DFT results

With r2SCAN+rVV10, we obtain for K2N4O3 [P-421m, No. 113] a volume per atom of 14.8 Å^3/atom.
With r2SCAN+rVV10, we obtain for B3F13O2 [C2, No. 5] a volume per atom of 12.8 Å^3/atom.
With r2SCAN+rVV10, we obtain for W3BS8 [Pmc21] a volume per atom of 21.4 Å^3/atom.
With r2SCAN+rVV10, we obtain for BiNOF6 [R3, No. 146] a volume per atom of 13.6 Å^3/atom.